{"formula": "Mg2CdZnS2O2", "sg": "Pm, no. 6", "xc": "PBEsol", "remark": "doubtful", "static dielectric constant κ": 10.1}
{"formula": "Cd3ZnTeS3", "sg": "R3m", "xc": "PBEsol", "remark": "doubtful", "static dielectric constant κ": 11.1}
{"formula": "calcite calcium carbonate", "sg": "R-3c, no. 167", "xc": "r2SCAN", "static dielectric constant κ": 8.4, "expt.": "static permittivity 8 (calcite, typical rounded value, at MHz to GHz)"}
{"formula": "Mg2CdZnO4", "sg": "C2/m", "xc": "PBEsol", "static dielectric constant κ": 20.5}
{"formula": "GeSc2TiO6", "sg": "R3, no. 146", "xc": "LDA", "static dielectric constant κ": 38.3}
{"formula": "rhombohedral barium metatitanate", "xc": "PBE", "static dielectric constant κ": 31.7, "expt.": "static permittivity 500 (trigonal, 173 to 203 K, approximate, below 1e8 Hz)"}
{"formula": "KTlTiF6", "sg": "P3m1, no. 156", "xc": "PBE", "static dielectric constant κ": 20.4}
{"formula": "CdMgZn2O4", "sg": "Pm, no. 6", "xc": "PBEsol", "remark": "doubtful", "static dielectric constant κ": 9.8}
{"formula": "Rb2TeSe4", "sg": "C2/m, no. 12", "xc": "PBEsol", "remark": "doubtful", "static dielectric constant κ": 16.3}
{"formula": "YInH6O6", "sg": "P-6, no. 174", "xc": "PBEsol", "static dielectric constant κ": 13.5}
{"formula": "Mg4I5Br3", "sg": "Cm", "xc": "PBE+D3(BJ)", "static dielectric constant κ": 7.0}
{"formula": "InAl4P3As2", "sg": "Imm2, no. 44", "xc": "PBEsol", "remark": "doubtful", "static dielectric constant κ": 11.7}
{"formula": "LiCa3MgB3N6", "sg": "R-3m, no. 166", "xc": "PBEsol", "static dielectric constant κ": 15.8}
{"formula": "β-MgCl2", "sg": "P-3m1", "xc": "PBE+D3(BJ)", "static dielectric constant κ": 5.4}
{"formula": "elpasolite K2LiAlF6", "sg": "Fm-3m, no. 225", "xc": "PBE", "static dielectric constant κ": 8.9}
{"formula": "bismuth(III) oxyiodide (BiOI)", "sg": "Pnma, no. 62", "xc": "r2SCAN", "static dielectric constant κ": 26.9}